Simulation summary

r²SCAN run on orthorhombic ordered Hf0.5Zr0.5OS(001) surface (Pmma) finished: surface energy = 0.45 J/m2
r²SCAN run on KPt4CdB2 (I-42m), face: (0 0 1) (remark: with most of the surface rearranged) finished: share of the equilibrium shape on {001} = 36 %
HSE06 run on orthorhombic copper germanium selenide finished: formation energy = -0.35 eV/atom; vs experimental value: formation enthalpy = -173.9 kJ/mol (298 K, EMF)
r2SCAN+D4 run on monoclinic ordered TaTe1.5Se0.5 (Cm) finished: bulk modulus = 39 GPa